Simulation summary

CaIF (P4/nmm)
functional: DFT-r2SCAN
shear modulus: 14 GPa
Young's modulus: 33 GPa

Tl8S3I2 (C2/m), (40-1) surface
functional: r²SCAN+rVV10
remark: perhaps lowered by a distortion
surface energy: 0.26 J/m²

MnFe3O5 (Cmcm)
functional: r²SCAN+U
remark: the magnetic order is undecided
magnetic moment: 0.00 μB per atom

As2TeS2 (C2/m)
functional: G0W0@r²SCAN (with r²SCAN's spin-orbit coupling added)
calculated least direct gap by G0W0 with spin-orbit coupling: 1.31 eV
calculated excess of the least direct gap over the band gap by G0W0 with spin-orbit coupling: 0.18 eV

LiLa4NiO8 (lithium lanthanum nickel oxide) (Cmmm), (131) surface plane
functional: DFT-r2SCAN
surface energy: 1.10 J/m²

Mn-Fe-Al compound MnFe2Al3 (Pmmm)
functional: DFT-r2SCAN
magnetic moment: 0.00 μB per atom

Mg2AsN3 (Cmc21)
functional: DFT-HSE06
calculated least direct gap: 4.22 eV

As2TeSe2 (C2/m)
functional: rev-vdW-DF2
volume: 25.6 Å³ per atom

GaV2O5 (gallium vanadium oxide) (P-1)
functional: r²SCAN+U
largest atomic moment: 1.51 μB
magnetisation: 0.00 T
lead of parallel spins over the best other order: -6.1 meV per magnetic atom

Th-Ni-Al compound ThNi2Al (Pmma), (001) surface plane, without spin polarization
functional: DFT-r2SCAN
work function: 3.71 eV

hexagonal Laves phase TaFe2
functional: DFT-r2SCAN
volume: 13.5 Å³ per atom

BiAl(BO3)2 (C2)
functional: the RPA on a reaction (on r²SCAN's orbitals, with some energies from r²SCAN)
remark: from its rivals
mean voltage with Li down to 1.5 V by the RPA: 2.67 V

magnesite (magnesium carbonate)
functional: DFT-r2SCAN
formation energy: -2.21 eV per atom
measured: formation enthalpy = -1095.8 kJ/mol (298 K)

Sr-Hg compound SrHg5 (P6/mmm)
functional: DFT-r2SCAN
shear modulus: 4 GPa
Young's modulus: 13 GPa

Cu2ZrSn (Fm-3m), (111) surface
functional: DFT-r2SCAN
surface energy: 0.89 J/m²

Ba4BiInO8 (Cmmm)
functional: GW (G0W0@HSE06)
calculated band gap: 3.29 eV

cubic lanthanum dihydride
functional: DFT-r2SCAN
formation energy: -0.74 eV per atom
measured: formation enthalpy = -190 kJ/mol, or -0.67 eV/atom

LuGa(BO3)2 (R-3)
functional: G0W0@r²SCAN
least direct gap by G0W0 from r2SCAN: 8.11 eV
excess of the least direct gap over the band gap by G0W0 from r2SCAN: 0.19 eV

ordered Mg0.5Hg0.5Te (R3m)
functional: DFT-r2SCAN
bulk modulus: 39 GPa

Co2TiSi (cobalt titanium silicide) (Fm-3m), (110) surface plane
functional: DFT-r2SCAN
surface energy: 2.42 J/m²

laihunite (Fe3Si2O8)
functional: r²SCAN+U
volume: 11.0 Å³ per atom

BaCaMgAs2 (barium calcium magnesium arsenide) (Cmc2_1), (011) surface plane
functional: r²SCAN+rVV10
surface energy: 0.86 J/m²

ordered CuGaTe0.5S1.5 (C2)
functional: r²SCAN+rVV10
mass that the first step takes up as O2: 1.3 %

LiAlGeS4 (I-4)
functional: DFT-HSE06
calculated least direct gap: 4.21 eV